Calculated properties

Crystal & Case & Functional & Remark & Impurity segregation energy at the most favourable site with respect to a substitutional lattice site in bulk TiSi$_2$ (negative = exothermic) [eV] \\
\hline
Ti substituting for Si at the metastable form of the coincidence interface of C54 TiSi2(001) with N-terminated TiN(111) & antisite coverage of one per 1.38 nm², surface unit cells matched 7:19, relative rotation 4.2°, -3.1% and -3.6% strain on TiN, a < b < c setting & RPBE & not checked against measurements; an idealized interface, with no sites tried inside the TiN; the clean interface may be only metastable & -3.29 \\
Al_Ti substitutional defect at the coherent heterointerface of C54 TiSi$_2$(001) and α-quartz SiO$_2$(0001) (O-terminated) & 0.59 nm² per solute atom, 1:1 coincidence of surface unit cells, 0.1° in-plane rotation, strain in SiO$_2$ of -2.9% and -3.4%, a-axis shortest and c-axis longest & RPBE & not checked against measurements; an idealized interface, with no sites tried inside the SiO2; the solute relaxes over 1 Å off that site & -2.61 \\
Ti-site S at the (113) twin boundary in the C54 phase of TiSi$_2$ & 1 solute atom per 0.72 nm², axes chosen with a < b < c & RPBE & not checked against measurements; the solute relaxes over 1 Å off that site & -2.07 \\